Simulation summary

crystal & space group & case & functional & remark & Voronoi spin population of the atom [electrons] \\
\hline
hexagonal La$_{2}$O$_{3}$ & #164 & substitutional titanium on the lanthanum site, charge +2, spin 1/2, about Cs symmetry, nucleus: La with 7 O at 2.35 to 2.83 Å, 4.98 Å from the atom with the most spin, mean of 2 alike & PBEsol on HSE06 geometries & - & 0.001 \\
zinc-blende InP & #216 & substitutional platinum on the indium site, charge +1, spin 1, about Cs symmetry, nucleus: In with 4 P at 2.55 to 2.61 Å, 4.17 Å from the atom with the most spin & DD-PBE0 on HSE06 geometries & the ground state is unsure & 0.026 \\
baddeleyite (O$_{2}$Zr) & - & substitutional strontium on the zirconium site complexed with an oxygen vacancy, charge -1, spin 1/2, on the O site with 3 Zr at a mean 2.09 Å, about C1 symmetry, nucleus: Zr with 7 O at 2.04 to 2.29 Å, 3.53 Å from the atom with the most spin & r2SCAN on HSE06 geometries & - & 0.006 \\
monoclinic HfO2 & P21/c & Mg on Hf's site next to Y on Hf's site, charge 0, spin 1/2, about C1 symmetry, nucleus: Mg with 6 O at 1.98 to 2.30 Å, part of the defect, 2.3 Å from the atom with the most spin & PBEsol on HSE06 geometries & - & 0.003 \\